First-principles data

At the hybrid DFT (HSE06) level, Ti₂PoO₆ in Pnma, #62 shows a total magnetic moment per atom of 0.00 Bohr magnetons per atom.

According to hybrid DFT (HSE06), Sc₂Ga₃O₇H₂ in P2/m, #10 has a computed band gap Eg of 4.29 eV.

At the DFT (r2SCAN) level, the (321) facet of W₃V in Pm3̄n, #223 shows a specific surface energy of 3.52 J/m2.

According to hybrid DFT (HSE06), SnCdAg₂Se₄ in Pc, #7 has a computed smallest direct band-gap energy Eg,dir of 0.99 eV.